DFT results

DFT (PBEsol) gives Ba2SrNa (Cmm2) (on the lattice of Ba2SrCa) an electronic density of states near the Fermi level (within about 0.2 eV) of 1.106 states/eV per atom, a direction-averaged ω_p of 2.582 eV and a directionally averaged resistivity–mean free path product of 27.42 10⁻¹⁶ Ω m².

SCAN gives SrPdAs (No. 194) an electronic density of states near the Fermi level (within about 0.2 eV) of 0.626 states/eV per atom.

r2SCAN meta-GGA predicts that 1T-vanadium disulfide (+1.12% [11-20]/[0001] shear strain) has an electronic density of states near the Fermi level (within about 0.2 eV) of 0.337 states/eV per atom, a mean Fermi velocity ⟨v_F⟩ of 1.502 10⁵ m/s, a degree of spin polarisation around E_F of 69.44 % and a maximum local spin moment of 1.093 μ_B.

HISS gives Ir2Hg5 (C2/m) an electronic density of states near the Fermi level (within about 0.2 eV) of 0.296 states/eV per atom.

LDA (VWN) gives Ru2AgCu5 (No. 123) an electronic density of states near the Fermi level (within about 0.2 eV) of 0.576 states/eV per atom.

HSEsol predicts that Ni2Al3 (P63/mmc) (on the lattice of Ni2Si3) has an electronic density of states near the Fermi level (within about 0.2 eV) of 0.351 states/eV per atom.

OFR2 gives Ti2NbPt (Fm-3m) an electronic density of states near the Fermi level (within about 0.2 eV) of 1.032 states/eV per atom and a mean Fermi velocity ⟨v_F⟩ of 2.784 10⁵ m/s.

sX-LDA predicts that La3AlO (No. 221) (+3.38% [110]/[001] shear strain) has an electronic density of states near the Fermi level (within about 0.2 eV) of 0.385 states/eV per atom, an energy relative to the unstrained structure of 3.383 meV atom⁻¹ and a shear stress of 1.310 GPa.